{"formula": "C₁₃H₁₀N₄Te₅", "sg": "C2, monoclinic", "case": "ε_biax = +1.5% in the (010) plane, all other strains zero", "xc": "r2SCAN+D3(BJ)", "computed energy band gap [eV]": 1.40}
{"formula": "AsSe", "sg": "P2₁/c, monoclinic", "case": "uniaxial strain ε = -1% along [010]", "xc": "DFT (LDA)", "computed energy band gap [eV]": 1.00, "experimental value": "unstrained AsSe (amorphous): optical gap 1.55 eV (298 K, glass; edge at 15% transmission, 0.178 cm thick (absorption about 8 cm-1), optical transmission)"}
{"formula": "zincblende MgSe", "sg": "F4̄3m, cubic", "xc": "DSH", "computed energy band gap [eV]": 4.51, "experimental value": "band gap 4.0 eV (zincblende)"}
{"formula": "orthorhombic SiS₂", "sg": "Ibam, orthorhombic", "case": "under biaxial strain of -3% in the (010) plane", "xc": "RS-DDH", "computed energy band gap [eV]": 4.60}
{"formula": "MnFeCoPd", "sg": "I4̄m2, tetragonal", "xc": "DFT-PBEsol", "remark": "not the ground state", "computed energy band gap [eV]": 0.00}
{"formula": "HfZrO4", "sg": "Cmmm", "case": "+0.75% shear strain between [100] and [001]", "xc": "TASK", "computed energy band gap [eV]": 4.93}
{"formula": "wurtzite-stannite MgCu₂SiSe₄", "case": "under biaxial strain of +4.5% in the (010) plane", "xc": "mBJ", "computed energy band gap [eV]": 1.29}
{"formula": "orthorhombic Bi₂S₃", "xc": "HSE06+D3(BJ)", "computed energy band gap [eV]": 2.03, "experimental value": "band gap 1.3 eV (298 K)"}
{"formula": "La₄AgAuGe₄", "sg": "Cm, monoclinic", "xc": "DFT-PBEsol", "computed energy band gap [eV]": 0.00}
{"formula": "D022-type Ni₃Al", "xc": "HSE03", "computed energy band gap [eV]": 0.00, "experimental value": "Ni3Al (phase not stated): band gap 0 eV (metallic, no gap)"}
{"formula": "Ga₆Te₂Se₃S", "sg": "P3m1, trigonal", "xc": "r2SCAN+D3(BJ)", "computed energy band gap [eV]": 0.96}
{"formula": "Ti4S6SeTe", "sg": "P3m1", "xc": "LAK", "computed energy band gap [eV]": 0.00}
{"formula": "AgGaOS", "sg": "P2₁/c, monoclinic", "xc": "GW (G0W0@r2SCAN)", "computed energy band gap [eV]": 2.02}
{"formula": "CTe₂", "sg": "P4₂/mnm, tetragonal", "case": "under 8 GPa pressure", "xc": "rev-vdW-DF2", "computed energy band gap [eV]": 0.00}
{"formula": "LiSn₂Cl₅", "sg": "P1, triclinic", "case": "under biaxial strain of +3% in the (001) plane", "xc": "hybrid DFT (HSE06)", "computed energy band gap [eV]": 3.17}
{"formula": "TiZr3SSe7", "sg": "P3m1", "xc": "rVV10", "remark": "doubtful: the gap is so narrow that the bands may be crossed or inverted", "computed energy band gap [eV]": 0.04}
{"formula": "TiWO5", "sg": "Cm", "xc": "HSEsol", "computed energy band gap [eV]": 2.14}
{"formula": "BeHg₄Se₅", "sg": "I4̄, tetragonal", "case": "under biaxial strain of +1.6% in the (100) plane", "xc": "B1WC", "remark": "doubtful: the run may have ended in a false, metastable or unconverged electronic or spin state", "computed energy band gap [eV]": 0.15}
{"formula": "CdPb₃SSe₃", "sg": "Amm2, orthorhombic", "case": "ordered Amm2 structure", "xc": "rMGGAC", "computed energy band gap [eV]": 0.74}
{"formula": "ordered SrZr₀.₅Hf₀.₅O₃", "sg": "Fm3̄m, cubic", "case": "using the Sr₂ZrTiO₆ cell parameters", "xc": "PBEsol+SOC", "computed energy band gap [eV]": 3.53}
{"formula": "LuVO3", "sg": "Pnma", "xc": "hybrid DFT (HSE06)", "computed energy band gap [eV]": 2.44}
{"formula": "ScTi2Cr3", "sg": "P4/mmm", "xc": "MS-B86bl", "remark": "not the ground state", "computed energy band gap [eV]": 0.00}
{"formula": "LaTlSeTe", "sg": "P-6m2", "xc": "PBE0", "computed energy band gap [eV]": 2.51}
{"formula": "Ba3WO6", "sg": "Fm-3m", "case": "at 15 GPa", "xc": "DFT (LDA)", "computed energy band gap [eV]": 2.42}
{"formula": "Fe₆In₂N", "sg": "P4/mmm, tetragonal", "xc": "DFT-PBEsol", "computed energy band gap [eV]": 0.00}
{"formula": "W₇Co₆", "sg": "R3̄m, rhombohedral", "case": "under biaxial strain of +1.2% in the (101̄0) plane", "xc": "HSEsol", "computed energy band gap [eV]": 0.00}
{"formula": "C₈H₈OSe₂", "sg": "P1̄, triclinic", "xc": "r2SCAN+D3(BJ)", "computed energy band gap [eV]": 1.92}
{"formula": "TaW₄Mo₅", "sg": "P4/mmm, tetragonal", "xc": "HSE12", "computed energy band gap [eV]": 0.00}
{"formula": "NiAg2Sn3", "sg": "P3m1", "xc": "optPBE-vdW", "computed energy band gap [eV]": 0.00}
{"formula": "Lu₃ScSb₄", "sg": "Pm3̄m, cubic", "case": "uniaxial strain ε = -1.5% along [111]", "xc": "hybrid DFT (HSE06)", "computed energy band gap [eV]": 0.00}
{"formula": "C₈H₄Br₂O₂", "sg": "C2/c, monoclinic", "xc": "OFR2", "computed energy band gap [eV]": 3.59}
{"formula": "Fe₇Ni₃", "sg": "C2/m, monoclinic", "case": "+2% [001] uniaxial strain, lateral dimensions fixed", "xc": "HISS", "computed energy band gap [eV]": 0.00}